Calculated properties

Within PBEsol on HSE06 geometries, P on Si's site next to P on Si's site in α-quartz SiO2 [P3221] (charge +1, spin 1/2, about C1 symmetry, nucleus: O with 2 P at 1.50 to 1.93 Å, 1.93 Å from the atom with the most spin) (remark: this charge is never the stable one) is found to have an isotropic hyperfine interaction with the oxygen-17 nucleus of -196 MHz, an axial component of the ¹⁷O hyperfine tensor, (A∥ − A_iso)/2 of -23.7 MHz, a ¹⁷O quadrupole coupling constant of -6.28 MHz and a ∫(ρ↑ − ρ↓) dV over the atom's Voronoi cell of 0.168 electrons. Within HSE06 hybrid DFT, the Ge-vacancy pair (Ge_Al–v_O) in α-Al₂O₃ [No. 167] (charge 0, spin 1/2, about C1 symmetry, nucleus: O with 3 Al at 1.81 to 1.92 Å, 2.31 Å from the atom with the most spin) is found to have an isotropic hyperfine interaction with the oxygen-17 nucleus of -32.9 MHz, an axial component of the ¹⁷O hyperfine tensor, (A∥ − A_iso)/2 of -6.36 MHz, a ¹⁷O quadrupole coupling constant of 2.72 MHz, a η_EFG of 0.78, a ∫(ρ↑ − ρ↓) dV over the atom's Voronoi cell of 0.041 electrons and a s-orbital spin population in the atom's PAW sphere of 0.004 electrons. Within PBEsol on HSE06 geometries, Hf-site Sn (Sn_Hf) in baddeleyite-type HfO₂ (charge +1, spin 1/2, about C1 symmetry, nucleus: O with 1 Sn at 2.03 Å and 2 Hf at 2.05 to 2.15 Å, 2.73 Å from the atom with the most spin) is found to have an isotropic hyperfine interaction with the oxygen-17 nucleus of -2.73 MHz, an axial component of the ¹⁷O hyperfine tensor, (A∥ − A_iso)/2 of -7.61 MHz, a ¹⁷O quadrupole coupling constant of -2.55 MHz and a ∫(ρ↑ − ρ↓) dV over the atom's Voronoi cell of 0.047 electrons.